DFT results

DFT-r2SCAN predicts that HfPd2Cu(100) surface in No. 139 (3.9 Å film) has a mean nearest-neighbour distance of 2.705 Å, a film thickness measured between the outermost atomic centers of 1.949 Å and a shortest interatomic distance of 2.704 Å.
DFT-r2SCAN predicts that the (010) surface of La3RuTe in C2/m (4.3 Å film) has a mean nearest-neighbour distance of 2.701 Å, a film thickness measured between the outermost atomic centers of 3.332 Å and a shortest interatomic distance of 2.386 Å.